crystal	method	triplet level above the ground state [eV]
hBN with C on B(0,0) B(1,-1) B(1,0) N(0,-1) N(1,-1) N(1,1) at (+1, 0)% strain	ΔSCF with r²SCAN	1.24